compound & symmetry & case & functional & result & experiment \\
\hline
orthorhombic ordered Ga$_{0.75}$Al$_{0.25}$As & Amm2, #38 & -1.5% axial strain in the [001] direction & DFT (PBEsol) & calculated bandgap 0.41 eV & Ga0.75Al0.25As (alloy, F-43m): band gap 1.81 eV (film, 300 K, direct, reflectivity) \\
MoO$_3$ & - & 2D sheet, in-plane strain: +2.25%, biaxial & DFT (PBEsol) & harmonic mean of the directional hole effective masses 1.241 m_e; energy difference ΔE with respect to the unstrained lattice 7.403 meV/atom; mean in-plane 2D stress (positive = tensile) 3.239 N/m & - \\